DFT results

When the reaction O-H* + MoO2Cl2 → O-MoO2Cl* + HCl at a full inhibitor layer of aniline (bound by aniline + NH2* → C6H6N* + NH3; 3.8 per nm²), less one molecule per cell, on monoclinic HfO₂(001) (aminated, bridging NH₂: 3.8 nm⁻², bridging OH: 3.8 nm⁻²) (supercell area 1.06 nm², p_gas = 10 Pa) is calculated with transition-state theory on HSE06-D3(BJ)//r2SCAN+rVV10 (remark: not checked against measurements; from a constrained structure, not a true saddle; the slab has a lower form; the true top may be higher; with estimated vibrations), the log10 of the forward rate constant from the adsorbed state (s⁻¹) at 400 °C is 1.8. When the reaction MoO2(acac)2 → MoO2(acac)* + acac* (MoO2(acac)2 = bis(acetylacetonato)dioxomolybdenum) on bare TiN(100) (1.78 nm² cell) is calculated with r2SCAN+rVV10 (remark: not checked against measurements), the adsorbed-product state energy with respect to the isolated reactants is -5.05 eV. When the reaction O-H* + Co(iPr-amd)2 → O-Co(iPr-amd)* + HiPr-amd (Co(iPr-amd)2 = bis(N,N'-diisopropylacetamidinato)cobalt) on methylated a-SiO₂ slab modeling SiOCH, bearing 2.8 Si-CH₃ groups and 1.4 OH groups per nm² (1.45 nm² periodic slab model) is calculated with ωB97M-V//r2SCAN+rVV10 (remark: not checked against measurements; one patch of a glass that a learned potential made; the slab may have a lower form), the adsorbed-product state energy with respect to the isolated reactants is -1.84 eV, the ΔE_rxn (separated reactants → separated products) is -0.47 eV and the E_des of the gaseous product is 1.36 eV. We ran transition-state theory on r2SCAN+rVV10 on the reaction HfCl4 → HfCl3* + Cl* at a full inhibitor layer of CF3C2H4SH (bound by CF3C2H4SH → C3H4SF3* + ½ H2; 5.7 per nm²), less one molecule per cell, on bare Ru(0001) (1.57 nm² cell, gas at 10 Pa) (remark: not checked against measurements; from a constrained structure, not a true saddle; the inhibitors move aside, over an unknown barrier; the product can fall back, so it assumes a further step that takes 1 s; the reference layer relaxed to a lower form; the top may be a constrained point on the way into the layer; with estimated vibrations) and found that its log₁₀ of the net reaction rate per surface site (s⁻¹) at 150 °C, side reactions ignored is -6.0, its log₁₀ of the net reaction rate per surface site (s⁻¹) at 250 °C, side reactions ignored is -6.7 and its log₁₀ of the net reaction rate per surface site (s⁻¹) at 350 °C, side reactions ignored is -7.7.